DFT results

r2SCAN molecular dynamics run on GaInO4Zn, O primary knock-on atom (PKA), layered, Ga/Zn-ordered structure, axes b < a < c, bonded to 2 Ga and 2 Zn, 182-atom cell at 0 K, kicked along [1 -0.3 -0.75], 42° from pointing at a bonded neighbour, on a line that passes 0.3 Å from the O atom 2.6 Å ahead, one trajectory after a recoil of 24.8 eV (remark: may be off, as a trajectory didn't conserve energy well) finished: instantaneous KE of the primary recoil (t = 2.6 fs) = 23.30 eV, instantaneous KE of the primary recoil (t = 3.91 fs) = 21.31 eV, instantaneous KE of the primary recoil (t = 5.93 fs) = 17.11 eV, instantaneous KE of the primary recoil (t = 8.1 fs) = 13.29 eV, instantaneous KE of the primary recoil (t = 12.36 fs) = 9.39 eV, instantaneous KE of the primary recoil (t = 18.45 fs) = 4.00 eV